Calculated properties

compound & space group & theory & result \\
\hline
Rh$_{2}$Ga & I4/mmm, #139 & DFT (r2SCAN) & nearest neighbours (Rh–Ga) 2.55 Å \\
Pb2PtNpO6 & C2/m & DFT (r2SCAN) & nearest neighbours (Np–O) 1.91 Å; nearest neighbours (Pt–O) 2.02 Å; nearest neighbours (Pb–O) 2.51 Å \\
SrZrCl6 & R-3 & r²SCAN+rVV10 & nearest neighbours (Zr–Cl) 2.47 Å; nearest neighbours (Sr–Cl) 2.90 Å \\
MnIn$_{2}$SnCl$_{6}$ & R$\bar{3}$, #148 & r²SCAN+U+rVV10 & nearest neighbours (Mn–Cl) 2.52 Å; nearest neighbours (Sn–Cl) 2.81 Å; nearest neighbours (In–Cl) 3.20 Å \\
Pt$_{2}$Zn$_{4}$GaAl & P$\bar{6}$m2, #187 & DFT (r2SCAN) & nearest neighbours (Pt–Al) 2.44 Å; nearest neighbours (Pt–Ga) 2.44 Å; nearest neighbours (Pt–Zn) 2.60 Å \\
YNiGa2Al2 & Cmcm & DFT (r2SCAN) & nearest neighbours (Ni–Ga) 2.30 Å; nearest neighbours (Ni–Al) 2.39 Å; nearest neighbours (Ga–Ga) 2.85 Å; nearest neighbours (Y–Ga) 2.89 Å \\
Tl$_{5}$PaSe$_{5}$ & C2/m, #12 & r²SCAN+rVV10 & nearest neighbours (Pa–Se) 2.70 Å; nearest neighbours (Tl–Se) 3.06 Å \\
Cs$_{3}$K$_{3}$CaBr$_{8}$ & R$\bar{3}$m, #166 & r²SCAN+rVV10 & nearest neighbours (Ca–Br) 2.92 Å; nearest neighbours (K–Br) 3.26 Å; nearest neighbours (Cs–Br) 3.56 Å \\
CoNi2Pt6 & P-1 & DFT (r2SCAN) & nearest neighbours (Ni–Pt) 2.62 Å; nearest neighbours (Co–Pt) 2.65 Å \\
TbBi$_{2}$O$_{4}$Cl & P4/mmm, #123 & DFT (r2SCAN) & nearest neighbours (Bi–O) 2.23 Å; nearest neighbours (Tb–O) 2.38 Å; nearest neighbours (Bi–Cl) 3.39 Å \\
Rb$_{4}$LiNp$_{3}$O$_{12}$ & Im$\bar{3}$m, #229 & DFT (r2SCAN) & nearest neighbours (Np–O) 1.88 Å; nearest neighbours (Li–O) 2.43 Å; nearest neighbours (Rb–O) 3.04 Å \\
Sc$_{6}$AgAl$_{2}$ & P4$_{2}$/mnm, #136 & DFT (r2SCAN) & nearest neighbours (Sc–Ag) 2.86 Å; nearest neighbours (Sc–Al) 2.95 Å \\
ZrTiPd$_{6}$ & P4/mmm, #123 & DFT (r2SCAN) & nearest neighbours (Pd–Pd) 2.75 Å; nearest neighbours (Ti–Pd) 2.75 Å; nearest neighbours (Zr–Pd) 2.79 Å \\
BaCaSn & P6$_{3}$mc, #186 & DFT (r2SCAN) & nearest neighbours (Ca–Sn) 3.23 Å; nearest neighbours (Ba–Sn) 3.69 Å \\
La$_{2}$MgPd$_{5}$ & I4mm, #107 & DFT (r2SCAN) & nearest neighbours (Mg–Pd) 2.62 Å; nearest neighbours (La–Pd) 2.97 Å \\
C$_{13}$H$_{13}$ClN$_{2}$OS & P$\bar{1}$, #2 & r²SCAN+rVV10 & nearest neighbours (H–N) 1.02 Å; nearest neighbours (C–H) 1.08 Å; nearest neighbours (C–O) 1.24 Å; nearest neighbours (C–N) 1.33 Å; nearest neighbours (C–C) 1.37 Å; nearest neighbours (C–S) 1.68 Å \\
Na$_{3}$Mn$_{2}$SbS$_{6}$ & C2/m, #12 & DFT (r2SCAN) & nearest neighbours (Sb–S) 2.52 Å; nearest neighbours (Mn–S) 2.60 Å; nearest neighbours (Na–S) 2.84 Å \\
Ca$_{3}$Zn$_{8}$Al$_{3}$ & Immm, #71 & DFT (r2SCAN) & nearest neighbours (Zn–Zn) 2.55 Å; nearest neighbours (Zn–Al) 2.60 Å; nearest neighbours (Ca–Zn) 3.04 Å \\
AlCrWO$_{6}$ & P$\bar{3}$1c, #163 & r²SCAN+U & nearest neighbours (Al–O) 1.90 Å; nearest neighbours (W–O) 1.92 Å; nearest neighbours (Cr–O) 2.02 Å \\
Hf$_{5}$ZnIn$_{3}$ & P6$_{3}$/mcm, #193 & DFT (r2SCAN) & nearest neighbours (Hf–Zn) 2.74 Å; nearest neighbours (Hf–In) 2.92 Å; nearest neighbours (Hf–Hf) 2.94 Å \\
CdZnO2 & Pna21 & DFT (r2SCAN) & nearest neighbours (Zn–O) 1.96 Å; nearest neighbours (Cd–O) 2.19 Å \\
Mg$_{2}$RhZn$_{3}$ & R$\bar{3}$m, #166 & DFT (r2SCAN) & nearest neighbours (Zn–Zn) 2.52 Å; nearest neighbours (Rh–Zn) 2.58 Å; nearest neighbours (Mg–Rh) 2.95 Å \\
K$_{10}$Be$_{4}$O$_{9}$ & P$\bar{1}$, #2 & DFT (r2SCAN) & nearest neighbours (Be–O) 1.54 Å; nearest neighbours (K–O) 2.59 Å \\
CsSrNp$_{2}$O$_{7}$ & P4/mmm, #123 & DFT (r2SCAN) & nearest neighbours (Np–O) 1.87 Å; nearest neighbours (Sr–O) 2.78 Å; nearest neighbours (Cs–O) 3.37 Å \\
Ni$_{14}$RhZn & Amm2, #38 & DFT (r2SCAN) & nearest neighbours (Ni–Ni) 2.45 Å; nearest neighbours (Ni–Rh) 2.48 Å; nearest neighbours (Ni–Zn) 2.49 Å \\
Sc$_{8}$Fe$_{2}$Zn & Imm2, #44 & DFT (r2SCAN) & nearest neighbours (Sc–Fe) 2.60 Å; nearest neighbours (Sc–Zn) 2.68 Å \\
Zr$_{4}$Si$_{3}$Sb$_{5}$ & P$\bar{4}$m2, #115 & DFT (r2SCAN) & nearest neighbours (Si–Sb) 2.72 Å; nearest neighbours (Si–Si) 2.72 Å; nearest neighbours (Zr–Si) 2.85 Å; nearest neighbours (Zr–Sb) 2.94 Å \\
Ca$_{2}$Au$_{3}$InAl$_{4}$ & P$\bar{4}$m2, #115 & DFT (r2SCAN) & nearest neighbours (Au–Al) 2.48 Å; nearest neighbours (In–Al) 2.71 Å; nearest neighbours (Ca–Al) 3.30 Å \\
Sc$_{3}$Pt & Cmcm, #63 & DFT (r2SCAN) & nearest neighbours (Sc–Pt) 2.72 Å \\
Pt$_{2}$AsO$_{6}$ & P4$_{2}$/mnm, #136 & DFT (r2SCAN) & nearest neighbours (As–O) 1.90 Å; nearest neighbours (Pt–O) 2.01 Å \\
Cu$_{2}$PdGe & I$\bar{4}$m2, #119 & DFT (r2SCAN) & nearest neighbours (Cu–Ge) 2.65 Å; nearest neighbours (Cu–Pd) 2.65 Å \\
Y$_{3}$Pd$_{2}$Au & P4/mmm, #123 & DFT (r2SCAN) & nearest neighbours (Y–Pd) 3.04 Å; nearest neighbours (Y–Au) 3.09 Å \\